First-principles data

When a Zn atom (bonded to 4 O at 1.92 to 2.15 Å) in InGaZnO₄ (amorphous, low density, 4.75 g/cm³) (defect-free, melt-quenched sample 7) is calculated with HSE06 on r²SCAN geometries (remark: such values missed their lab check; a learned potential made the glass), the ⁶⁷Zn quadrupole coupling constant (C_Q) is 27.5 MHz.
We ran r²SCAN + Landauer transport on Ti at the Σ13 (510)[001] symmetric tilt grain boundary in bcc Mo (substituting for Mo, 3.95 solute atoms per nm²) (remark: this method missed its lab check on pure metals' clean boundaries; may not be converged) and found that its ΔRA relative to the clean boundary is 0.097 fΩ m², its RA is 0.685 fΩ m², its mean electron reflection probability is 45.8 % and its specific Landauer conductance (per unit area) is 0.6690 ×10¹⁵ S/m².
We ran B2GP-PLYP-D3(BJ)//ωB97X-D3(BJ) on the gas-phase ion-pair formation e⁻ + Si(allyl)Me3 → SiMe3⁺ + allyl⁻ + e⁻ (remark: not checked against measurements) and found that its reaction threshold energy from thermochemistry at 0 K is 8.93 eV.
When 3C-SiC (space group F-43m) with 1.56% of the C atoms replaced by Te (7.6×10²⁰ cm⁻³) (periodic dopants in charge state q = 0, undoped lattice parameters from r2SCAN, w/o SOC) is calculated with TASK on r²SCAN geometries (remark: the same calculation in HSE06 missed its lab check), the Drude effective mass of the dopant-free host with as many conduction electrons, modelled with rigid bands is 0.348 m₀ and the unscreened ħω_p (undoped host, rigid bands, same electron concentration) is 2.45 eV.